## MgAg$_{5}$ (#189)
r2SCAN meta-GGA results
300 K lattice-scattering resistivity in the basal plane: 3.439 micro-ohm cm
phonon-limited resistivity along the c axis at 300 K: 3.081 micro-ohm cm
e-ph coupling constant: 0.196
electron mean free path λ (300 K): 30.86 nm

## TaMoCo$_{6}$ (#187)
r2SCAN meta-GGA results
bulk resistivity at room temperature: 16.9 micro-ohm cm

## Ga$_{3}$BP$_{4}$ (#160), +2% strain along [0001], no Poisson relaxation
r2SCAN meta-GGA results
remark: doubtful
static k value: 11.3

## ZnTaNO$_{2}$ (#140)
mBEEF results
average electron effective mass: 0.18 m0

## Nb2Al3 (P4/m), on the lattice of Zr2Al3
r2SCAN meta-GGA results
300 K lattice-scattering resistivity in the basal plane: 53.05 micro-ohm cm
phonon-limited resistivity along the c axis at 300 K: 44.43 micro-ohm cm
e-ph coupling constant: 0.622
electron mean free path λ (300 K): 3.424 nm

## Tl$_{2}$HgSiSe$_{4}$ (#121)
AM05 results
computed direct band gap: 0.790 eV

## MoTaTi₆Ge₄ (C2/m, no. 12)
HSE12s results
computed band gap E$_{g}$: 0.00 eV

## Mg3Sb2 (P-3m1), +0.5% uniaxial strain along [0001]
r2SCAN meta-GGA results
lattice constant a: 4.563 Å
c-axis lattice parameter: 7.281 Å
ρ$_{calc}$: 4.002 g/cm³
mean distance to the closest neighbouring atom: 2.880 Å
shortest bond length from Sb to its first coordination sphere: 2.821 Å
maximum distance from Sb to its first-shell neighbors: 3.116 Å
lab value: unstrained Mg3Sb2 (La2O3 type, P-3m1): a = 4.58, c = 7.24 Å; unstrained Mg3Sb2 (α, P-3m1): density 4.088 g/cm³